First-principles data

Formula & Case & Functional & Remark & Result \\
\hline
reaction Ru(dmpd)2* + H* → Ru(dmpd)* + Hdmpd* on Ru(10-15) & Hdmpd: 2,4-dimethyl-1,3-pentadiene, dmpd: 2,4-dimethylpentadienyl & RPBE//rev-vdW-DF2 & this method puts whole depositions too far uphill & surface reaction energy ΔE, each adsorbate in its own cell -2.38 eV \\
the reaction Mo(NH)(CO)3* → Mo(CO)3* + NH* on Mo/N-terminated β-Mo2N(001) & - & RPBE//rev-vdW-DF2 & this method puts whole depositions too far uphill & surface reaction energy ΔE, each adsorbate in its own cell 0.40 eV \\
hydrogenated amorphous silicon carbonitride (a-SiCN:H, 39 at.% H, Si$_{36}$N$_{22}$C$_{28}$H$_{54}$ cell) & reaction Si-C + CH3OH → Si-OCH3 + H-C of one molecule with one Si-C bond, mean over 3 typical bonds & PBE0-D3(BJ) on r2SCAN+rVV10 geometries & the same calculation in r2SCAN+rVV10 missed its lab check on reaction energies; the glass is a bond-switching model; many such bonds gave no path & ΔE$_{r}$ with respect to the isolated gas molecule and the empty glass host (exothermic if < 0) 0.69 eV \\
decomposition of adsorbed CH$_{3}$N(CH)CH$_{2}$ to adsorbed CH$_{3}$NCH and adsorbed CH$_{2}$ on the Cu(111) surface & - & RPBE//rev-vdW-DF2 & not checked against measurements & surface reaction energy ΔE, each adsorbate in its own cell 0.63 eV \\
loss of one Br atom from adsorbed SiBrCl to the surface, forming SiCl* and Br*, on Si-terminated WSi$_{2}$(112) in the tetragonal phase & - & rev-vdW-DF2 & not checked against measurements & surface reaction energy ΔE, each adsorbate in its own cell -0.27 eV \\
hydroxylated monoclinic ZrO2(-111), with 4.5 bridging OH per nm² & reaction O-H* + Ru(EtCp)2 → O-Ru(EtCp)* + EtCpH (Ru(EtCp)2 = bis(ethylcyclopentadienyl)ruthenium) at a full inhibitor layer of aniline (bound by aniline + OH* → C6H6N* + H2O; 2.3 per nm²), less one molecule per cell,, 1.33 nm² cell & ωB97M-V//r2SCAN+rVV10 & not checked against measurements; the separated products may be too high & overall energy change of reaction from isolated reactants to isolated products 1.63 eV \\
Si$_{22}$C$_{22}$O$_{33}$H$_{66}$ supercell representing low-k OSG (SiCOH) with one terminal methyl per Si & reaction Si-O + HF → Si-F + H-O of one molecule with one Si-O bond, at one 1.62 Å bond picked as typical, with the attacked Si bonded to 3 O and 1 C, and the leaving O to 2 Si at an angle of 150° to the bond & PBE0-D3(BJ) on r2SCAN+rVV10 geometries & the same calculation in r2SCAN+rVV10 missed its lab check on reaction energies; the glass is a bond-switching model & ΔE$_{r}$ with respect to the isolated gas molecule and the empty glass host (exothermic if < 0) -0.43 eV \\
the reaction AlH2(acac)* → AlH(acac)* + H* on Al/Sc-terminated Al3Sc(111) & acac: acetylacetonate & RPBE//rev-vdW-DF2 & this method puts whole depositions too far uphill & surface reaction energy ΔE, each adsorbate in its own cell -1.15 eV \\
OH-terminated amorphous SiO$_{2}$ (4.1 OH nm⁻²) & reaction OH* + Si(nBu)(OH)3 → C4H11O3Si* + H2O (Si(nBu)(OH)3 = butyltrihydroxysilane), 1.45 nm² cell & HSE06-D3(BJ)//r2SCAN+rVV10 & not checked against measurements; one patch of a glass that a learned potential made; the reference surface relaxed to a lower form; the slab has a lower form & energy of the adsorbed products relative to the separated reactants -0.92 eV; overall energy change of reaction from isolated reactants to isolated products -0.69 eV; energy of desorption of the volatile product 0.23 eV \\
clean tetragonal SrTiO$_{3}$(001) with SrO as the outermost layer & etch step *OH + *OH → *O + H2O(g) (H2O forming from OH and a neighbouring OH; once the site has reacted with 2 HF), 1.21 nm² cell & RPBE//r2SCAN+rVV10 & not checked against measurements; other bonds change too; the initial surface may have a lower form & reaction energy with products at infinite separation, best site found 1.22 eV \\
elementary step SiF$_{3}$CH$_{3}$* → SiF$_{2}$CH$_{3}$* + F* on the Si-terminated (011) surface of PtSi (axes b < a < c) & - & optB88-vdW//rev-vdW-DF2 & not checked against measurements & surface reaction energy ΔE, each adsorbate in its own cell -0.90 eV \\
the reaction COOH* → CO* + OH* on Ni/Si-terminated NiSi(111) & - & RPBE//rev-vdW-DF2 & not checked against measurements & surface reaction energy ΔE, each adsorbate in its own cell -0.87 eV \\